First-principles data

Fe$_{2}$NiSn in No. 123
functional: DFT-PBEsol
magnetization M: 1.17 Bohr magnetons per atom